{"compound": "K2Sm2IrO7", "space_group": "R-3c", "method": "DFT (r2SCAN)", "remark": "4f levels left out", "energy above the ground-state hull [meV atom⁻¹]": 0.0, "mass density [g/cc]": 6.56, "net moment of the non-4f electrons [μB per formula unit]": 0.00, "energy of formation including the spin-orbit interaction [eV per atom]": -2.313}
{"compound": "Sn3(P2O7)2", "space_group": "P2_1/c, #14", "system": "calculated at 600 K", "method": "DFT (r2SCAN)", "median mean free path (MFP) of heat-conducting phonons [nm]": 9.9, "median group velocity of heat-carrying phonons [km/s]": 1.9, "median lifetime of heat-carrying phonons [ps]": 4.7}